Relaxed structures from a DFT study of an adlayer of acac on Al/Cu-terminated θ-CuAl2(101)

They can include metastable forms and reference structures, such as a clean host or a free molecule. Learned potentials proposed many of the starting structures, and made any amorphous part.

A slab (Al48C20Cu24H28O8), relaxed in rev-vdW-DF2 with the first 30 atoms held:
128
Lattice="12.0884 0 0 -3.0221 11.6434 0 0 0 27.5" pbc="T T F"
Al 3.979 2.763 6
Al 10.023 2.763 6
Al 0.957 6.644 6
Al 7.001 6.644 6
Al -2.065 10.525 6
Al 3.979 10.525 6
Cu 0 1.254 6.348
Cu 6.044 1.254 6.348
Cu 3.022 5.135 6.348
Cu 9.066 5.135 6.348
Cu 0 9.016 6.348
Cu 6.044 9.016 6.348
Al 0.957 3.626 6.696
Al 7.001 3.626 6.696
Al 3.979 7.507 6.696
Al 10.023 7.507 6.696
Al 0.957 11.388 6.696
Al 7.001 11.388 6.696
Al 2.065 1.235 7.896
Al 8.11 1.235 7.896
Al -0.957 5.116 7.896
Al 5.088 5.116 7.896
Al 2.065 8.997 7.896
Al 8.11 8.997 7.896
Cu 3.022 3.607 8.244
Cu 9.066 3.607 8.244
Cu 0 7.488 8.244
Cu 6.044 7.488 8.244
Cu 3.022 11.369 8.244
Cu 9.066 11.369 8.244
Al 5.044 2.08 8.599
Al 11.101 2.082 8.592
Al 2.03 5.958 8.592
Al 8.046 5.953 8.601
Al -1.011 9.835 8.57
Al 5.04 9.841 8.606
Al 10.02 7.469 9.649
Al 0.968 3.582 9.669
Al 6.994 3.595 9.69
Al 3.97 7.459 9.672
Al 0.954 11.312 9.657
Al 7 11.363 9.687
Cu 2.977 2.041 10.196
Cu 9.012 2.088 10.191
Cu -0.036 5.95 10.172
Cu 5.965 5.981 10.244
Cu 2.966 9.846 10.249
Cu 9.02 9.838 10.197
Al 0.98 0.477 10.511
Al 7.015 0.504 10.476
Al 3.976 4.393 10.472
Al 10.034 4.401 10.47
Al 1.013 8.251 10.489
Al 7.003 8.282 10.479
Al 5.044 1.962 11.614
Al 11.087 2.002 11.583
Al 2.067 5.837 11.642
Al 8.069 5.863 11.601
Al -0.931 9.703 11.562
Al 5.045 9.764 11.645
Cu 3.157 0.298 11.91
Cu 9.101 0.413 11.945
Cu 6.089 4.228 11.915
Cu 0.061 4.279 11.915
Cu 3.133 8.083 11.917
Cu 9.13 8.12 11.9
Al 1.646 2.529 12.342
Al 7.664 10.293 12.332
Al 7.657 2.45 12.43
Al -1.318 6.429 12.365
Al 5.05 6.751 12.563
Al 1.945 10.502 12.645
H 9.6 4.181 13.383
O 4.669 5.26 13.645
H -0.024 0.672 13.663
O 1.485 9.093 13.816
O 6.075 7.531 13.927
O 3.113 11.216 13.93
O 8.396 9.951 14.007
O 1.99 2.065 14.113
O -1.212 6.153 14.214
O 7.879 2.615 14.275
C 0.637 0.194 14.397
C 9.46 4.316 14.461
C -2.671 10.492 14.622
H 2.112 6.573 14.666
C 1.713 0.989 14.799
H 5.039 2.947 14.895
C 4.933 5.065 14.905
C 2.127 8.677 14.867
C 8.522 3.452 15.033
C 10.212 5.359 15.006
H -1.971 8.529 15.043
C 3.602 10.642 14.986
H 5.568 11.434 14.957
H 3.434 3.585 15.226
C 6.138 7.194 15.175
C 4.501 3.746 15.442
H 0.634 7.23 15.35
C 1.727 7.333 15.375
C -1.845 9.544 15.445
H -0.778 9.798 15.409
H 3.584 0.277 15.531
C 3.162 9.404 15.466
C 5.594 6.011 15.692
C 4.715 11.373 15.661
H 7.435 0.768 15.849
H 7.966 8.049 15.834
C 2.644 0.702 15.935
H 6.613 9.166 15.859
C 6.894 8.126 16.071
H 3.647 8.984 16.346
H 2.908 1.645 16.434
H 2.129 7.124 16.375
C 8.143 3.419 16.489
H 4.694 3.651 16.519
C 10.327 5.681 16.47
H -2.17 9.55 16.5
H 7.199 2.874 16.605
H -0.879 6.309 16.636
H 5.027 10.887 16.594
H 2.223 0.009 16.669
H 5.729 5.799 16.753
H 9.443 6.248 16.811
H 8.024 4.428 16.902
H 8.917 2.9 17.08
H 10.404 4.778 17.088
H 6.737 7.891 17.132

A slab (Al48C25Cu24H35O10), relaxed in rev-vdW-DF2 with the first 30 atoms held:
142
Lattice="12.0884 0 0 -3.0221 11.6434 0 0 0 27.5" pbc="T T F"
Al 3.979 2.763 6
Al 10.023 2.763 6
Al 0.957 6.644 6
Al 7.001 6.644 6
Al -2.065 10.525 6
Al 3.979 10.525 6
Cu 0 1.254 6.348
Cu 6.044 1.254 6.348
Cu 3.022 5.135 6.348
Cu 9.066 5.135 6.348
Cu 0 9.016 6.348
Cu 6.044 9.016 6.348
Al 0.957 3.626 6.696
Al 7.001 3.626 6.696
Al 3.979 7.507 6.696
Al 10.023 7.507 6.696
Al 0.957 11.388 6.696
Al 7.001 11.388 6.696
Al 2.065 1.235 7.896
Al 8.11 1.235 7.896
Al -0.957 5.116 7.896
Al 5.088 5.116 7.896
Al 2.065 8.997 7.896
Al 8.11 8.997 7.896
Cu 3.022 3.607 8.244
Cu 9.066 3.607 8.244
Cu 0 7.488 8.244
Cu 6.044 7.488 8.244
Cu 3.022 11.369 8.244
Cu 9.066 11.369 8.244
Al 5.029 2.076 8.592
Al 11.125 2.085 8.615
Al 2.027 5.967 8.561
Al 8.053 5.97 8.606
Al 5.045 9.829 8.593
Al -1.005 9.861 8.591
Al 1.004 3.62 9.681
Al 6.974 3.603 9.693
Al 3.969 7.455 9.659
Al 10.004 7.509 9.69
Al 0.973 11.325 9.719
Al 7.002 11.316 9.673
Cu 2.96 2.063 10.219
Cu 9.014 2.063 10.153
Cu -0.003 5.978 10.203
Cu 5.947 5.985 10.226
Cu 2.976 9.801 10.22
Cu 9 9.839 10.216
Al 3.935 4.442 10.441
Al 9.933 4.431 10.412
Al 7.029 0.444 10.454
Al 0.971 0.503 10.52
Al 0.994 8.249 10.541
Al 6.979 8.317 10.498
Al 5.08 1.925 11.536
Al 11.089 1.977 11.567
Al 8.044 5.893 11.567
Al -0.957 9.739 11.555
Al 5.074 9.758 11.675
Cu -0.143 4.213 11.779
Al 2.106 5.85 11.788
Cu 9.076 0.362 11.874
Cu 6.077 4.207 11.903
Cu 3.101 8.088 11.93
Cu 3.135 0.338 11.953
Cu 9.12 8.12 11.977
Al 7.713 2.469 12.314
Al 1.815 2.871 12.318
Al -1.312 6.438 12.321
Al 8.101 10.847 12.459
Al 5.068 6.874 12.648
Al 1.766 10.281 12.604
H 9.693 4.155 13.262
O 2.112 4.593 13.329
O 5.05 5.164 13.473
O 8.306 9.322 13.551
O 3.115 10.904 13.743
O 2.048 1.914 13.835
O 11.432 0.294 13.966
O 0.891 9.427 14.049
O 8.044 2.537 14.15
O -0.978 6.005 14.108
O 5.557 7.65 14.282
H 4.35 2.823 14.428
C 9.638 4.218 14.356
C 2.109 4.749 14.665
C 5.076 4.812 14.748
H 2.861 6.759 14.735
H 6.067 2.929 14.778
H 1.109 6.619 14.796
C 8.704 3.36 14.927
C 10.505 5.159 14.909
H 8.027 7.103 14.888
C 8.41 9.211 14.854
C 5.087 3.357 15.043
C 3.237 10.783 15.023
C 2.128 2.296 15.098
H 9.715 7.583 15.079
H 5.35 10.73 15.149
C 2.041 6.149 15.153
C 8.314 11.642 15.223
H 7.681 0.7 15.253
C 1.114 9.567 15.313
C 8.684 7.845 15.368
C 2.072 3.63 15.505
C 5.408 7.142 15.483
C 4.516 11.306 15.587
C 5.223 5.783 15.743
C 8.347 10.32 15.696
H -0.36 2.012 15.846
C 2.256 10.192 15.834
H 1.674 0.359 15.9
H 3.393 0.76 15.861
H -0.262 8.036 15.874
C 2.389 1.183 16.058
H 10.063 1.452 16.07
H 4.886 3.165 16.106
H -0.849 9.681 16.123
C 11.119 1.148 16.152
C 0.042 9.035 16.214
H 2.086 6.194 16.25
C 8.278 3.384 16.371
C -1.247 5.274 16.37
H -0.407 5.965 16.504
H 8.591 7.793 16.462
H 6.183 8.887 16.47
H 7.657 2.51 16.599
H 2.116 3.826 16.578
H 7.674 4.29 16.56
C 5.406 8.123 16.614
H 4.436 8.649 16.629
H 4.556 11.236 16.683
H -0.962 4.296 16.786
H 5.151 5.464 16.784
H 8.354 10.152 16.774
H 2.395 10.206 16.915
H 9.986 5.651 16.954
H 2.344 1.516 17.104
H 9.131 3.408 17.06
H 11.326 0.882 17.198
H 0.354 9.002 17.267
H 5.544 7.624 17.584

A slab (Al48C25Cu24H35O10), relaxed in rev-vdW-DF2 with the first 30 atoms held:
142
Lattice="12.0884 0 0 -3.0221 11.6434 0 0 0 27.5" pbc="T T F"
Al 3.979 2.763 6
Al 10.023 2.763 6
Al 0.957 6.644 6
Al 7.001 6.644 6
Al -2.065 10.525 6
Al 3.979 10.525 6
Cu 0 1.254 6.348
Cu 6.044 1.254 6.348
Cu 3.022 5.135 6.348
Cu 9.066 5.135 6.348
Cu 0 9.016 6.348
Cu 6.044 9.016 6.348
Al 0.957 3.626 6.696
Al 7.001 3.626 6.696
Al 3.979 7.507 6.696
Al 10.023 7.507 6.696
Al 0.957 11.388 6.696
Al 7.001 11.388 6.696
Al 2.065 1.235 7.896
Al 8.11 1.235 7.896
Al -0.957 5.116 7.896
Al 5.088 5.116 7.896
Al 2.065 8.997 7.896
Al 8.11 8.997 7.896
Cu 3.022 3.607 8.244
Cu 9.066 3.607 8.244
Cu 0 7.488 8.244
Cu 6.044 7.488 8.244
Cu 3.022 11.369 8.244
Cu 9.066 11.369 8.244
Al 5.031 2.077 8.593
Al 11.128 2.088 8.613
Al 2.03 5.968 8.56
Al 8.057 5.972 8.606
Al 5.047 9.831 8.591
Al -1.002 9.864 8.591
Al 1.006 3.62 9.682
Al 6.975 3.605 9.692
Al 3.971 7.457 9.66
Al 10.005 7.513 9.691
Al 0.975 11.328 9.722
Al 7.003 11.316 9.672
Cu 2.967 2.067 10.22
Cu 9.02 2.068 10.151
Cu 0.003 5.982 10.2
Cu 5.953 5.989 10.225
Cu 2.981 9.807 10.22
Cu 9.007 9.843 10.216
Al 3.942 4.446 10.441
Al 9.939 4.435 10.414
Al 0.98 0.508 10.521
Al 7.035 0.453 10.454
Al 1.002 8.252 10.544
Al 6.987 8.321 10.497
Al 5.09 1.935 11.539
Al 11.099 1.987 11.561
Al 8.054 5.902 11.568
Al -0.946 9.745 11.557
Al 5.084 9.768 11.669
Cu -0.132 4.221 11.78
Al 2.117 5.863 11.783
Cu 9.086 0.372 11.874
Cu 6.084 4.216 11.905
Cu 3.114 8.098 11.932
Cu 3.144 0.346 11.958
Cu 9.125 8.13 11.981
Al 7.735 2.491 12.313
Al 1.841 2.896 12.321
Al -1.29 6.461 12.317
Al 8.12 10.871 12.457
Al 5.093 6.898 12.647
Al 1.797 10.309 12.605
H 9.726 4.187 13.259
O 2.133 4.615 13.33
O 5.076 5.191 13.477
O 8.332 9.35 13.554
O 3.158 10.935 13.73
O 2.081 1.938 13.836
O 11.459 0.327 13.956
O 8.08 2.567 14.146
O -0.946 6.036 14.104
O 0.936 9.461 14.06
O 5.594 7.681 14.275
H 4.388 2.853 14.446
C 9.673 4.247 14.354
C 2.138 4.773 14.666
H 2.894 6.783 14.731
H 6.107 2.965 14.785
C 5.112 4.845 14.753
H 1.141 6.646 14.796
C 8.742 3.387 14.924
C 10.54 5.19 14.906
H 8.086 7.138 14.901
C 8.456 9.248 14.857
C 3.295 10.814 15.009
C 2.168 2.321 15.099
C 5.127 3.391 15.054
H 9.772 7.629 15.084
H 5.408 10.752 15.11
C 11.382 0.037 15.215
H 7.749 0.725 15.226
C 2.073 6.175 15.151
C 1.171 9.606 15.321
C 8.741 7.886 15.375
C 2.11 3.655 15.506
C 5.453 7.176 15.478
C 4.582 11.331 15.559
C 5.267 5.819 15.744
C 8.403 10.361 15.694
H -0.342 2.066 15.802
C 2.32 10.228 15.83
H 1.728 0.382 15.902
H 3.444 0.792 15.857
H -0.184 8.069 15.918
C 2.439 1.209 16.058
C 11.178 1.189 16.146
H 10.11 1.46 16.12
H 4.932 3.203 16.119
H -0.793 9.711 16.129
H 2.122 6.22 16.249
C 0.107 9.08 16.235
C 8.324 3.404 16.37
C -1.21 5.307 16.366
H -0.38 6.008 16.499
H 8.652 7.839 16.47
H 6.241 8.922 16.453
H 7.705 2.528 16.598
H 2.162 3.852 16.579
H 7.719 4.309 16.566
C 5.465 8.16 16.608
H 4.496 8.688 16.631
H 4.635 11.258 16.654
H -0.911 4.332 16.779
H 5.204 5.503 16.786
H 8.427 10.198 16.772
H 2.47 10.245 16.91
H 10.019 5.67 16.952
H 2.397 1.542 17.104
H 9.18 3.426 17.055
H 11.446 0.938 17.181
H 0.419 9.075 17.288
H 5.612 7.664 17.576

A slab (Al48C25Cu24H35O10), relaxed in rev-vdW-DF2 with the first 30 atoms held:
142
Lattice="12.0884 0 0 -3.0221 11.6434 0 0 0 27.5" pbc="T T F"
Al 3.979 2.763 6
Al 10.023 2.763 6
Al 0.957 6.644 6
Al 7.001 6.644 6
Al -2.065 10.525 6
Al 3.979 10.525 6
Cu 0 1.254 6.348
Cu 6.044 1.254 6.348
Cu 3.022 5.135 6.348
Cu 9.066 5.135 6.348
Cu 0 9.016 6.348
Cu 6.044 9.016 6.348
Al 0.957 3.626 6.696
Al 7.001 3.626 6.696
Al 3.979 7.507 6.696
Al 10.023 7.507 6.696
Al 0.957 11.388 6.696
Al 7.001 11.388 6.696
Al 2.065 1.235 7.896
Al 8.11 1.235 7.896
Al -0.957 5.116 7.896
Al 5.088 5.116 7.896
Al 2.065 8.997 7.896
Al 8.11 8.997 7.896
Cu 3.022 3.607 8.244
Cu 9.066 3.607 8.244
Cu 0 7.488 8.244
Cu 6.044 7.488 8.244
Cu 3.022 11.369 8.244
Cu 9.066 11.369 8.244
Al 5.032 2.077 8.594
Al 11.13 2.088 8.613
Al 2.032 5.969 8.562
Al 8.057 5.971 8.605
Al 5.049 9.832 8.593
Al -1.002 9.863 8.591
Al 1.007 3.619 9.683
Al 6.975 3.605 9.693
Al 3.973 7.456 9.663
Al 10.003 7.511 9.688
Al 0.974 11.328 9.719
Al 7.005 11.318 9.677
Cu 2.969 2.068 10.22
Cu 9.024 2.07 10.15
Cu 0.007 5.982 10.198
Cu 5.958 5.988 10.224
Cu 2.983 9.812 10.22
Cu 9.009 9.843 10.215
Al 3.945 4.444 10.443
Al 9.947 4.438 10.414
Al 0.981 0.509 10.523
Al 7.037 0.46 10.453
Al 1.006 8.253 10.545
Al 6.987 8.321 10.499
Al 5.095 1.937 11.545
Al 11.104 1.993 11.562
Al 8.062 5.901 11.568
Al -0.944 9.745 11.56
Al 5.088 9.776 11.669
Cu -0.123 4.225 11.784
Al 2.126 5.87 11.783
Cu 9.087 0.379 11.878
Cu 6.087 4.216 11.907
Cu 3.118 8.107 11.933
Cu 3.147 0.347 11.955
Cu 9.124 8.13 11.981
Al 7.753 2.508 12.32
Al 1.854 2.906 12.328
Al -1.263 6.489 12.316
Al 8.125 10.877 12.455
Al 5.106 6.913 12.639
Al 1.807 10.319 12.606
H 9.752 4.215 13.261
O 2.144 4.635 13.335
O 5.095 5.208 13.477
O 8.336 9.359 13.554
O 3.159 10.953 13.735
O 2.088 1.96 13.851
O 11.468 0.336 13.95
O -0.916 6.062 14.101
O 0.944 9.469 14.058
O 8.105 2.598 14.151
O 5.601 7.703 14.265
C 9.701 4.276 14.355
H 4.413 2.874 14.456
C 2.157 4.8 14.669
H 2.916 6.808 14.723
H 6.131 2.99 14.797
C 5.133 4.869 14.755
H 1.165 6.675 14.8
C 8.768 3.419 14.927
C 10.571 5.216 14.905
H 8.082 7.152 14.907
C 8.463 9.26 14.857
C 3.29 10.839 15.015
C 2.185 2.349 15.112
C 5.151 3.416 15.063
H 9.771 7.635 15.081
H 5.405 10.81 15.118
C 11.394 0.049 15.21
H 7.718 0.77 15.245
C 2.098 6.203 15.151
C 1.173 9.616 15.32
C 8.742 7.897 15.377
C 2.134 3.685 15.514
C 5.463 7.205 15.47
C 4.568 11.372 15.572
C 5.284 5.847 15.742
C 8.415 10.375 15.692
H -0.293 2.068 15.812
C 2.316 10.246 15.833
H 1.746 0.415 15.927
H 3.463 0.82 15.867
H -0.207 8.092 15.889
C 2.46 1.241 16.073
C 11.193 1.206 16.136
H 10.135 1.508 16.072
H 4.956 3.232 16.129
H -0.782 9.74 16.147
H 2.154 6.252 16.248
C 0.106 9.088 16.229
C 8.351 3.441 16.373
C -1.173 5.332 16.364
H 6.24 8.959 16.438
H -0.334 6.024 16.493
H 8.658 7.852 16.472
H 7.737 2.562 16.606
H 2.193 3.885 16.585
H 7.742 4.343 16.566
C 5.466 8.194 16.594
H 4.494 8.718 16.609
H 4.62 11.293 16.666
H -0.882 4.354 16.777
H 5.223 5.535 16.785
H 8.438 10.213 16.77
H 2.46 10.266 16.914
H 10.063 5.705 16.953
H 2.426 1.579 17.118
H 9.207 3.47 17.057
H 11.42 0.948 17.179
H 0.425 9.05 17.279
H 5.61 7.704 17.566

A slab (Al48C25Cu24H35O10), relaxed in rev-vdW-DF2 with the first 30 atoms held:
142
Lattice="12.0884 0 0 -3.0221 11.6434 0 0 0 27.5" pbc="T T F"
Al 3.979 2.763 6
Al 10.023 2.763 6
Al 0.957 6.644 6
Al 7.001 6.644 6
Al -2.065 10.525 6
Al 3.979 10.525 6
Cu 0 1.254 6.348
Cu 6.044 1.254 6.348
Cu 3.022 5.135 6.348
Cu 9.066 5.135 6.348
Cu 0 9.016 6.348
Cu 6.044 9.016 6.348
Al 0.957 3.626 6.696
Al 7.001 3.626 6.696
Al 3.979 7.507 6.696
Al 10.023 7.507 6.696
Al 0.957 11.388 6.696
Al 7.001 11.388 6.696
Al 2.065 1.235 7.896
Al 8.11 1.235 7.896
Al -0.957 5.116 7.896
Al 5.088 5.116 7.896
Al 2.065 8.997 7.896
Al 8.11 8.997 7.896
Cu 3.022 3.607 8.244
Cu 9.066 3.607 8.244
Cu 0 7.488 8.244
Cu 6.044 7.488 8.244
Cu 3.022 11.369 8.244
Cu 9.066 11.369 8.244
Al 5.028 2.075 8.592
Al 11.125 2.086 8.614
Al 2.026 5.966 8.561
Al 8.053 5.97 8.607
Al 5.044 9.828 8.591
Al -1.005 9.861 8.592
Al 1.004 3.62 9.68
Al 6.973 3.603 9.691
Al 3.968 7.455 9.657
Al 10.004 7.509 9.691
Al 0.974 11.324 9.72
Al 7.001 11.315 9.67
Cu 2.96 2.062 10.219
Cu 9.014 2.063 10.153
Cu -0.004 5.978 10.202
Cu 5.946 5.985 10.226
Cu 2.976 9.799 10.22
Cu 9 9.838 10.217
Al 3.933 4.443 10.441
Al 9.931 4.43 10.413
Al 7.029 0.442 10.454
Al 0.973 0.502 10.52
Al 0.994 8.248 10.542
Al 6.98 8.317 10.497
Al 5.079 1.926 11.534
Al 11.089 1.976 11.564
Al 8.042 5.893 11.568
Al -0.957 9.738 11.556
Al 5.073 9.756 11.673
Cu -0.143 4.211 11.777
Al 2.103 5.848 11.79
Cu 9.077 0.36 11.872
Cu 6.075 4.207 11.901
Cu 3.102 8.085 11.931
Cu 3.136 0.337 11.955
Cu 9.12 8.119 11.978
Al 7.71 2.467 12.309
Al 1.814 2.868 12.317
Al -1.315 6.432 12.321
Al 8.1 10.846 12.461
Al 1.764 10.277 12.606
Al 5.068 6.872 12.651
H 9.69 4.146 13.259
O 2.11 4.588 13.33
O 5.047 5.161 13.474
O 8.308 9.323 13.553
O 3.122 10.898 13.736
O 2.049 1.907 13.831
O 11.433 0.296 13.966
O 8.041 2.527 14.144
O -0.981 5.994 14.108
O 0.896 9.428 14.058
O 5.564 7.646 14.284
H 4.35 2.82 14.428
C 9.635 4.206 14.353
C 2.108 4.741 14.666
C 5.076 4.809 14.748
H 2.859 6.753 14.743
H 6.067 2.926 14.776
H 1.106 6.61 14.799
C 8.702 3.347 14.923
C 10.501 5.147 14.907
H 8.042 7.105 14.9
C 8.424 9.213 14.856
C 5.087 3.353 15.042
C 3.256 10.772 15.015
C 2.132 2.288 15.095
H 9.732 7.586 15.067
H 5.369 10.703 15.123
C 11.347 0 15.223
H 7.713 0.679 15.231
C 2.038 6.141 15.157
C 1.131 9.565 15.32
C 8.705 7.848 15.369
C 2.074 3.621 15.504
C 5.419 7.136 15.485
C 4.543 11.287 15.568
C 5.229 5.778 15.744
C 8.365 10.322 15.697
H -0.357 2.017 15.837
C 2.28 10.183 15.833
H 1.688 0.347 15.893
H 3.405 0.756 15.853
H -0.236 8.032 15.901
C 2.399 1.173 16.052
H 10.075 1.442 16.095
H 4.887 3.16 16.105
H -0.828 9.677 16.142
C 11.135 1.148 16.156
C 0.066 9.035 16.232
H 2.08 6.182 16.255
C 8.278 3.365 16.367
C -1.252 5.263 16.368
H -0.418 5.96 16.503
H 8.626 7.8 16.464
H 6.207 8.878 16.466
H 7.662 2.487 16.594
H 2.12 3.815 16.577
H 7.67 4.267 16.56
C 5.432 8.115 16.619
H 4.462 8.642 16.646
H 4.592 11.217 16.663
H -0.959 4.286 16.783
H 5.162 5.457 16.784
H 8.383 10.156 16.775
H 2.429 10.194 16.912
H 9.977 5.632 16.952
H 2.355 1.504 17.099
H 9.132 3.391 17.056
H 11.365 0.885 17.197
H 0.386 9.011 17.282
H 5.581 7.614 17.585

A slab (Al48C30Cu24H42O12), relaxed in rev-vdW-DF2 with the first 30 atoms held:
156
Lattice="12.0884 0 0 -3.0221 11.6434 0 0 0 27.5" pbc="T T F"
Al 3.979 2.763 6
Al 10.023 2.763 6
Al 0.957 6.644 6
Al 7.001 6.644 6
Al -2.065 10.525 6
Al 3.979 10.525 6
Cu 0 1.254 6.348
Cu 6.044 1.254 6.348
Cu 3.022 5.135 6.348
Cu 9.066 5.135 6.348
Cu 0 9.016 6.348
Cu 6.044 9.016 6.348
Al 0.957 3.626 6.696
Al 7.001 3.626 6.696
Al 3.979 7.507 6.696
Al 10.023 7.507 6.696
Al 0.957 11.388 6.696
Al 7.001 11.388 6.696
Al 2.065 1.235 7.896
Al 8.11 1.235 7.896
Al -0.957 5.116 7.896
Al 5.088 5.116 7.896
Al 2.065 8.997 7.896
Al 8.11 8.997 7.896
Cu 3.022 3.607 8.244
Cu 9.066 3.607 8.244
Cu 0 7.488 8.244
Cu 6.044 7.488 8.244
Cu 3.022 11.369 8.244
Cu 9.066 11.369 8.244
Al 5.023 2.077 8.595
Al 11.067 2.077 8.596
Al 2.002 5.958 8.596
Al 8.045 5.958 8.595
Al -1.021 9.839 8.596
Al 5.023 9.839 8.595
Al 0.928 3.606 9.576
Al 6.972 3.606 9.577
Al 3.951 7.487 9.577
Al 9.994 7.487 9.576
Al 0.928 11.368 9.577
Al 6.972 11.368 9.576
Cu 2.934 2.064 10.209
Cu 8.979 2.065 10.209
Cu -0.087 5.946 10.209
Cu 5.957 5.947 10.209
Cu 2.934 9.827 10.209
Cu 8.979 9.828 10.209
Al 6.758 0.549 10.519
Al 0.714 0.551 10.518
Al 3.736 4.429 10.519
Al 9.78 4.432 10.518
Al 0.714 8.312 10.518
Al 6.758 8.313 10.519
Cu 2.829 0.264 11.739
Cu 8.874 0.265 11.739
Cu -0.193 4.145 11.739
Cu 5.852 4.147 11.739
Cu 2.83 8.027 11.739
Cu 8.873 8.027 11.738
Al 4.811 1.845 12.028
Al 10.855 1.844 12.03
Al 1.788 5.724 12.03
Al 7.833 5.725 12.029
Al -1.233 9.606 12.028
Al 4.811 9.607 12.03
Al 1.579 2.642 12.246
Al 7.621 2.641 12.245
Al -1.443 6.523 12.245
Al 4.599 6.52 12.245
Al 1.579 10.404 12.244
Al 7.623 10.404 12.245
H 1.044 0.237 13.342
H 7.089 0.24 13.342
H 4.064 4.12 13.343
H 10.11 4.121 13.343
H 1.044 8.002 13.342
H 7.088 8 13.342
O 4.773 1.801 13.95
O 7.796 5.681 13.95
O -1.27 9.561 13.949
O 10.817 1.801 13.951
O 1.752 5.683 13.951
O 4.774 9.564 13.951
O 1.783 2.505 14.096
O 7.827 2.508 14.095
O -1.238 6.388 14.095
O 4.805 6.387 14.095
O 1.785 10.27 14.094
O 7.828 10.268 14.095
C 1.555 0.201 14.311
C 7.599 0.205 14.311
C 4.575 4.084 14.312
C 10.621 4.085 14.311
C 1.555 7.966 14.311
C 7.599 7.964 14.311
C 1.898 1.44 14.836
C 7.943 1.444 14.836
C 4.888 2.799 14.763
C 10.934 2.799 14.763
C -1.122 5.323 14.835
C 4.919 5.323 14.836
C 1.869 6.681 14.764
C 7.912 6.679 14.763
C 1.9 9.206 14.835
C 7.943 9.203 14.836
C -1.154 10.559 14.762
C 4.891 10.563 14.764
C -0.621 2.502 16.136
C 5.421 2.5 16.136
C 2.401 6.385 16.136
C 8.445 6.38 16.134
C -0.622 10.26 16.134
C 5.424 10.266 16.136
H 5.555 1.416 16.241
H 11.6 1.418 16.241
C 2.413 1.653 16.23
C 8.458 1.66 16.23
H 2.535 5.301 16.242
H 8.579 5.296 16.238
C -0.606 5.538 16.229
C 5.436 5.537 16.23
H -0.487 9.176 16.238
H 5.557 9.182 16.242
C 2.416 9.421 16.228
C 8.458 9.417 16.23
H 0.349 2.993 16.27
H 6.39 2.992 16.271
H 3.371 6.876 16.271
H 9.414 6.872 16.271
H 0.347 10.752 16.271
H 6.393 10.758 16.272
H 3.371 1.14 16.369
H 9.416 1.147 16.368
H 2.558 2.727 16.4
H 8.603 2.734 16.398
H 0.352 5.025 16.366
H 6.394 5.023 16.367
H -0.46 6.612 16.397
H 5.582 6.611 16.398
H 3.374 8.908 16.366
H 9.415 8.903 16.367
H 2.562 10.495 16.396
H 8.604 10.491 16.399
H 4.759 2.871 16.93
H 10.807 2.874 16.93
H 7.784 6.75 16.93
H 1.74 6.757 16.93
H -1.284 10.63 16.929
H 4.762 10.638 16.93
H 1.722 1.254 16.986
H 7.767 1.261 16.986
H -1.297 5.14 16.986
H 4.745 5.139 16.987
H 1.726 9.023 16.986
H 7.767 9.018 16.986
